According to r²SCAN, trigonal Ag3 In1 Mg2(11-20) surface (P-3m1, no. 164) (7.0 Å film) has an average nearest-neighbour interatomic distance of 2.827 angstrom, a vertical distance between the film's topmost and bottommost nuclei of 5.252 angstrom and a shortest interatomic distance d_min of 2.773 angstrom.

According to r²SCAN+D3(BJ)-ATM, substitutional Cd on the vanadium site in L12 VPd3 (1 in 8) (remark: doubtful) has a net spin magnetic moment per cell of 9.425 μ_B.

According to r²SCAN, Cs2U2HfTiTe10 (P2/m) has an E_f of -1.1 eV atom⁻¹.

At the r²SCAN level, orthorhombic La2 N4 W1(010) surface (Fddd, no. 70) (10.6 Å film) shows a surface formation energy of 1.3 J m⁻².

According to PET-MAD-S 1.6 (machine-learned potential), a neutral Se vacancy (site 2 of 3) in a sheet of In4 S2 Se3 Te1 (20-atom cell, from the pure elements) has a defect formation enthalpy ΔHf of 1.7 eV.

At the GGA-PBEsol level, orthorhombic C1 Hf2 N2 Nb2 (Imm2, no. 44) shows a compression modulus of 253 GPa.

According to DFT-LDA, a (10-10)-oriented slab of Ga1 Hf2 Ni4 Zn1 (about 10 Å thick, with Pt for the outermost Ni) (remark: doubtful) has an electronic density of states near the Fermi level (within about 0.2 eV) of 0.456 states/eV per atom.

At the r²SCAN level, a neutral Te-on-Na antisite in tetragonal Na1 O2 Rb5 Te1 (P4/mmm, no. 123) (36-atom cell) shows a net spin magnetic moment per cell of 1 μ_B and a maximum spin magnetic moment on a single atom of 0.262 μ_B.

At the GGA-PBEsol level, Nb substituting for Hf (12-fold site) in Hf6VAs2 (P31m) (1 in 18) shows an electronic density of states near the Fermi level (within about 0.4 eV) of 0.744 states/eV per atom.

At the HSE level, cubic P1 Rh1 Ti1 (F-43m, no. 216) shows an average volume per atom of 15 Å³/atom.

According to HSE, a neutral Ga vacancy in In3GaAs4 (Pmm2) (32-atom cell, from the pure elements) (remark: doubtful: it includes the strain energy of another functional's geometry) has a defect formation enthalpy ΔHf of 4.4 eV.

According to DFT-LDA, trigonal Al3 As1 Ga1 Sb3(11-20) surface (P3m1, no. 156) (8.5 Å film) has an E_vac − E_CBM of 4.0 eV.

At the GGA-PBEsol level, trigonal Mo1 Ru6 W1 (P-3m1, no. 164) shows a C33 of 640.0 GPa, a C44 of 187.0 GPa, a Poisson's ratio νH in the Hill approximation of 0.265, a longitudinal sound velocity vl (polycrystalline) of 6.628 km/s, a transverse acoustic velocity vT in polycrystalline form of 3.750 km/s and an elastic Debye temperature θD of 517.3 K.

At the DFT-LDA level, orthorhombic S1 Zr3 (Cmcm, no. 63) shows an electronic density of states near the Fermi level (within about 0.4 eV) of 0.753 states/eV per atom.

At the HSE12s level, purple plague (AuAl2) (Fm-3m) shows an electronic density of states near the Fermi level (within about 0.4 eV) of 0.258 states/eV per atom.

At the DFT-LDA level, hexagonal Pb1 Yb1 Zn1 (P63mc, no. 186) (remark: doubtful) shows an electronic density of states near the Fermi level (within about 0.2 eV) of 0.168 states/eV per atom.

According to r²SCAN+D3(BJ)-ATM, triclinic Al11 Cu6 Ga1 Ir6 (P1, no. 1) (middle pair) (remark: doubtful: the cells may differ in a second way, such as a distortion that only some of them made, so their differences needn't come from the stated change) has a defect pairing energy (negative when pairing is favourable) of -0.173 eV.

According to TM, orthorhombic In1 Mg5(100) surface (Amm2, no. 38) (9.7 Å film) (remark: doubtful: it includes the strain energy of another functional's geometry) has a surface formation energy of 0.9 J m⁻².

According to r²SCAN+D3(BJ), K7NaO4 (Imm2) (remark: doubtful: it includes the strain energy of another functional's geometry) has an E_f of -1.2 eV atom⁻¹.

At the SOGGA level, tetragonal La2 O1 Sn1(100) surface (P4/nmm, no. 129) (9.4 Å film) (remark: doubtful: it includes the strain energy of another functional's geometry) shows a surface formation energy of 1.0 J m⁻².

At the r²SCAN level, trigonal In2 La2 Ni1 Pt3(11-20) surface (P3m1, no. 156) (4.6 Å film) shows a vacuum work function of 3.3 eV.

According to SOGGA11, substitutional Sr on the Ca site in rhombohedral As2 Ca1 Ta1 (R-3m, no. 166) (1 in 7) has an electronic density of states near the Fermi level (within about 0.4 eV) of 0.437 states/eV per atom.

At the DFT-LDA level, tetragonal Al2 Ti3 Zn1 (P4/mmm, no. 123) shows an electronic density of states near the Fermi level (within about 0.2 eV) of 0.937 states/eV per atom.

At the r²SCAN level, a neutral H vacancy (4-fold site) in orthorhombic Co1 H3 Sc1 (Cmcm, no. 63) (40-atom cell) (remark: doubtful: the average over energy may be far from the value at the Fermi level itself, and can even change the other way) shows an electronic density of states near the Fermi level (within about 0.4 eV) of 0.207 states/eV per atom.

At the HSE level, tetragonal Ru5 Ta1 Ti4(110) surface (P4/mmm, no. 123) (6.5 Å film) (remark: doubtful: it includes the strain energy of another functional's geometry) shows a surface formation energy of 2.9 J m⁻².

At the N12 level, a neutral Sn-on-In antisite (site 1 of 2) in orthorhombic Ba5 In2 Sn1 (Fmmm, no. 69) (32-atom cell) shows an electronic density of states near the Fermi level (within about 0.4 eV) of 1.101 states/eV per atom.

According to r²SCAN, tetragonal Co4 Ni4 Pt1(110) surface (I4/mmm, no. 139) (21.2 Å film) has a total magnetic moment per atom of 1.2 μB/atom.

According to r²SCAN, triclinic Ge4 O3 Se5 (P1, no. 1) (remark: doubtful) has a directionally averaged hole effective mass (harmonic mean) of 0.901 m0.

At the r²SCAN+rVV10 level, a neutral Ti-on-Pt antisite in orthorhombic Ni1 Pt2 Si3 Ti3 (Imm2, no. 44) (36-atom cell) shows a net spin magnetic moment per cell of 4 μ_B and a maximum spin magnetic moment on a single atom of 1.229 μ_B.

According to r²SCAN, the (100) surface of GaAl2N3 (C2/m) (18.5 Å film) has an E_vac − E_CBM of 2.4 eV.

At the DFT-LDA level, a neutral Al interstitial in PuAl3 (Pm-3m) (32-atom cell) shows an electronic density of states near the Fermi level (within about 0.4 eV) of 1.213 states/eV per atom, a net spin magnetic moment per cell of 0.000 μ_B and a maximum spin magnetic moment on a single atom of 4.771 μ_B.

At the HSE level, antifluorite magnesium silicide(311) surface (17.2 Å film) shows an E_vac − E_CBM of 3.6 eV.